CH4S in C2/c / r2SCAN+rVV10 / E_form -0.14 eV per atom